Calculations on a substitutional cobalt impurity at the hafnium site in zircon-type HfO4Si (charge +1, spin 3, about C1 symmetry) with PBEsol on HSE06 geometries (remark: a lower, rearranged state exists; the ground state is unsure) yield a total net spin on cobalt atoms of 3.07 electrons, a total net spin on hafnium atoms of -0.01 electrons, a total net spin on oxygen atoms of 2.92 electrons and a total net spin on silicon atoms of 0.02 electrons.
With r2SCAN on HSE06 geometries, we obtain for Co on Ti's site in tetragonal SrTiO3 (I4/mcm) (charge 0, spin 1/2, about C1 symmetry) (remark: some of the distortion may be the host's own) a total net spin on cobalt atoms of 0.83 electrons, a total net spin on oxygen atoms of 0.18 electrons, a total net spin on strontium atoms of 0.01 electrons and a total net spin on titanium atoms of -0.02 electrons.
With PBEsol on HSE06 geometries, we obtain for Sn on Si's site next to interstitial Co in diamond cubic Si (Fd-3m) (charge +1, spin 1, about C2v symmetry) a total net spin on cobalt atoms of 1.31 electrons, a total net spin on silicon atoms of 0.69 electrons and a total net spin on tin atoms of 0.01 electrons.